crystal & space group & functional & remark & result \\
\hline
Hf2Zr2O & #164 & HSE12s & - & average DOS within approximately ±0.2 eV of the Fermi level 0.549 states/eV per atom \\
Ga2AlPAs2 & #119 & SCAN+rVV10 & - & formation energy per atom -0.45 eV atom⁻¹ \\
MgHg2Zn2S5 & #160 & PBEsol & - & CBM effective mass 0.11 m_e \\
Cs6OTe2 & P-3m1 & PBEsol & without LO-TO splitting & highest-frequency Γ mode without LO–TO splitting 220 1/cm \\
CrB-type ScSi & - & LDA & - & volume per atom 17.2 A^3/atom \\
Cr3Pd2 & #69 & r2SCAN & - & calculated band gap Eg 0.00 eV \\
In2Si & #140 & SevenNet-l3i5 (machine-learned potential) & doubtful: it relaxed to a cell whose proportions differ from the given one's by over 8% & wavenumber of the lowest-lying optical phonon at the Brillouin zone centre (negative if imaginary) -110.8 1/cm \\
Hf2Zr4Ga3O3 & #1 & HSE06 & - & calculated band gap Eg 0.00 eV \\